DFT results

SCAN gives nickel tungsten oxide (NiWO₄) (space group P2/c, No. 13) (AFM, alternating (001) planes) (remark: doubtful: it includes the strain energy of another functional's geometry) a total energy minus that of the run with ferromagnetic starting moments of -5.83 meV per Ni atom.